DFT results

Within BEEF-vdW, Sr2La2CoRh (C2/m) (2 + 2 superlattice) is found to have a computed band gap of 0.00 eV. Within HSE, Nb2Mo5W5 (P2/m) (1 + 1 superlattice) is found to have a computed band gap of 0.00 eV. Within HSE, orthorhombic Ru4SiGe (Pmc2_1, orthorhombic) (superlattice, 1/1 stacking) is found to have a computed band gap of 0.00 eV. rhombohedral CaPbTl2Se2Br2 (R3m, rhombohedral) (superlattice, 1/1 stacking) was studied in r2SCAN+rVV10, where its computed band gap equals 1.37 eV. Within GGA-PBEsol, tetragonal LaYCd6 (P4/nmm, tetragonal) (superlattice, 2/2 stacking) is found to have a computed band gap of 0.00 eV. Within r²SCAN, monoclinic ScTi2Co (P2_1/m, monoclinic) is found to have a computed band gap of 0.00 eV. Within GGA-PBEsol, rhombohedral CsGdSe2 (R-3m, rhombohedral) is found to have a computed band gap of 1.36 eV. Within MN15-L, tetragonal dizirconium silicide (I4/mcm, tetragonal) is found to have a computed band gap of 0.00 eV. Measurements on it find a band gap of 0 eV (tetragonal, metallic, no gap). A two-dimensional structure of boron monoselenide (bilayer, 180° twist, Se on top of Se) was studied in HSE06+D3, where its computed band gap equals 3.42 eV. Within DFT-LDA, hexagonal Mg4NiPdAl2 (P-6m2, hexagonal) (superlattice, 3/3 stacking) is found to have a computed band gap of 0.00 eV. Within r2SCANh, monoclinic Ca2LaScCu2Se6 (Pm, monoclinic) (superlattice, 1/1 stacking) is found to have a computed band gap of 1.36 eV. orthorhombic AgSbTe (Pnma, orthorhombic) was studied in LAK, where its computed band gap equals 0.00 eV.